Calculated properties

formula  space group  case  functional  result
tetragonal intermetallic ZrGaAl2  No. 123  -  DFT-PBEsol  shear modulus G 55 GPa; modulus of elasticity in tension 142 GPa
tetragonal lithium magnesium aluminum telluride (LiMg2Al5Te10)  No. 82  -  r²SCAN+rVV10  shear modulus G 16 GPa; modulus of elasticity in tension 41 GPa
SrCaU2O8  C2/m  -  DFT-r2SCAN  E_f -3.5 eV per atom
Mg11Zn4ScS16  I4/mmm  (310) surface  DFT-PBEsol  surface energy per unit area 0.6 J m-2